{"compound": "sulfur at the Σ19 (331)[11̄0] symmetric tilt grain boundary in face-centered cubic copper", "system": "on a Cu site at a distance of 1.8 Å from the grain boundary plane, 1 solute atom per 1.11 nm² of boundary", "method": "DFT-r2SCAN", "remark": "this method missed its lab check", "impurity segregation energy with respect to the substitutional position in bulk Cu (negative = attractive) [eV]": -0.44}
{"compound": "Cl at the coincidence interface of Cu(111) with N-terminated WC-type TaN(0001)", "system": "substituting on the most open Cu site, one solute atom per 0.66 nm², matched at 4:3 surface cells, rotated by 30°, TaN strained by -0.6% and -0.6%", "method": "DFT-r2SCAN", "remark": "not checked against measurements; an idealized interface, with no sites tried inside the TaN", "impurity segregation energy with respect to the substitutional position in bulk Cu (negative = attractive) [eV]": 0.25}